DFT results

crystal, symmetry, system, method, remark, binding energy of interstitial helium to the vacancy excluding ZPE (positive for attraction) [eV], "energy released when the vacancy captures an interstitial He atom (positive if exothermic, with r²SCAN zero-point correction) [eV]"
Ir, Fm-3m, "He–vacancy complex, He next to 12 Ir", r2SCAN+rVV10 on rescaled r2SCAN geometries, not checked against measurements, 5.18, 5.19
Cu, Fm-3m, "He trapped at a vacancy, He next to 12 Cu", r2SCAN+rVV10 on rescaled r2SCAN geometries, not checked against measurements, 2.69, 2.70
titanium silicide TiSi2, Fddd, "He bound to the Ti vacancy, He next to 10 Si and 4 Ti", PBEsol on rescaled r2SCAN geometries, not checked against measurements, 2.73, 2.74